DFT results

VASP (PBE) predicts that NiSi₂-contacted silicon with the Pt-first A-type interface at a doping level of 2×10²⁰/cm³ has an electron barrier of 0.400 eV, a Fermi level's depth in the slab's own bands of 0.00 eV and a log10 of the p-type contact resistivity of -8.80 Ω cm².